DFT results

With DFT (LDA), we obtain for tetragonal CaPtSn (space group P4/nmm) (remark: doubtful: it includes the strain energy of another functional's geometry) an energy of formation of -0.8 eV per atom.
Calculations on orthorhombic CdHg2Zn3S6 (space group Pmm2) with PET-OMat-S+D3(BJ) (machine-learned potential) yield an energy of formation of -0.6 eV per atom.
With DFT-r2SCAN, we obtain for TaPdZn2 (space group P4/mmm) an energy of formation of -0.3 eV per atom.
Calculations on trigonal Ta5NbCN2 (space group P3m1) with WC (remark: doubtful: it includes the strain energy of another functional's geometry) yield an energy of formation of -0.9 eV per atom.
With DFT (LDA), we obtain for GeSnO3 (space group R-3c) (remark: doubtful: it includes the strain energy of another functional's geometry) an energy of formation of -1.6 eV per atom.
With DFT-r2SCAN, we obtain for CoSn2 (space group I4/mcm) an energy of formation of 0.1 eV per atom.
With r²SCAN+D3(BJ), we obtain for monoclinic N2S3O2 (space group C2/c) an energy of formation of -0.2 eV per atom.
Calculations on Ga2MoWO8F2 (space group P-4m2) with DFT-r2SCAN yield an energy of formation of -2.3 eV per atom.